optB88-vdW//rev-vdW-DF2 predicts that chd adsorbed on Al/Ru-terminated RuAl(110) (chd: 1,3-cyclohexadiene) (remark: the same calculation in rev-vdW-DF2 missed its lab check on binding energies) has a harmonic Gibbs free energy of adsorption at 10 Pa and 200 °C of -0.66 eV, a harmonic Gibbs free energy of adsorption at 10 Pa and 300 °C of -0.39 eV and a harmonic Gibbs free energy of adsorption at 10 Pa and 400 °C of -0.11 eV.
rev-vdW-DF2 gives BF3 adsorbed on Ir(100) (remark: this method missed its lab check on binding energies) a harmonic Gibbs free energy of adsorption at 10 Pa and 200 °C of 0.83 eV, a harmonic Gibbs free energy of adsorption at 10 Pa and 300 °C of 1.03 eV and a harmonic Gibbs free energy of adsorption at 10 Pa and 400 °C of 1.23 eV.
r²SCAN+rVV10//rev-vdW-DF2 gives Ni(CO)4 adsorbed on Al-terminated Ni2Al3(10-11) (remark: the same calculation in rev-vdW-DF2 missed its lab check on binding energies) a harmonic Gibbs free energy of adsorption at 10 Pa and 200 °C of -1.01 eV, a harmonic Gibbs free energy of adsorption at 10 Pa and 300 °C of -0.69 eV and a harmonic Gibbs free energy of adsorption at 10 Pa and 400 °C of -0.39 eV.
RPBE//rev-vdW-DF2 gives Rh(acac)(CO)₂ adsorbed on the Rh(100) surface (acac: acetylacetonate) (remark: the same calculation in rev-vdW-DF2 missed its lab check on binding energies) a harmonic Gibbs free energy of adsorption at 10 Pa and 200 °C of 0.19 eV, a harmonic Gibbs free energy of adsorption at 10 Pa and 300 °C of 0.52 eV and a harmonic Gibbs free energy of adsorption at 10 Pa and 400 °C of 0.84 eV.